{"compound": "Ni2PAsS2", "space_group": "P21", "method": "PBEsol", "remark": "doubtful: it includes the strain energy of another functional's geometry", "ΔEf [eV atom⁻¹]": -0.4}
{"compound": "intermetallic NiAl2", "space_group": "Immm", "method": "r²SCAN", "remark": "doubtful: it includes the strain energy of another functional's geometry", "ΔEf [eV atom⁻¹]": -0.4}
{"compound": "Ti2Nb2C3N", "space_group": "I4/mmm", "method": "PBE", "remark": "doubtful: it includes the strain energy of another functional's geometry", "ΔEf [eV atom⁻¹]": -1.0}
{"compound": "ordered Pt2Ge0.5Si0.5", "space_group": "C2/m", "method": "PET-OMAD-S (machine-learned potential)", "ΔEf [eV atom⁻¹]": -0.6}
{"compound": "MgHf2O5 (magnesium hafnium oxide)", "space_group": "Cmcm", "method": "LAK", "remark": "doubtful: it includes the strain energy of another functional's geometry", "ΔEf [eV atom⁻¹]": -3.7}
{"compound": "GeSiCSn", "space_group": "P3m1", "method": "PBEsol", "ΔEf [eV atom⁻¹]": 0.4}
{"compound": "CrFeTe2 (chromium iron telluride)", "space_group": "Imm2", "method": "LDA", "remark": "doubtful: it includes the strain energy of another functional's geometry", "ΔEf [eV atom⁻¹]": 0.2}
{"compound": "NiCoSbI", "space_group": "P3m1", "method": "PBE", "remark": "doubtful: it includes the strain energy of another functional's geometry", "ΔEf [eV atom⁻¹]": 0.3}
{"compound": "Mo2SbS2", "space_group": "P21/m", "method": "SCAN", "remark": "doubtful: it includes the strain energy of another functional's geometry", "ΔEf [eV atom⁻¹]": -0.6}
{"compound": "HfSnO4 (hafnium tin oxide)", "space_group": "I41/amd", "method": "PBEsol", "remark": "doubtful: it includes the strain energy of another functional's geometry", "ΔEf [eV atom⁻¹]": -2.4}
{"compound": "Ta2NbC3 (tantalum niobium carbide)", "space_group": "P-62m", "method": "PBEsol", "ΔEf [eV atom⁻¹]": -0.2}
{"compound": "ScAlO3 (scandium aluminum oxide)", "space_group": "R-3c", "method": "PBE", "ΔEf [eV atom⁻¹]": -3.2}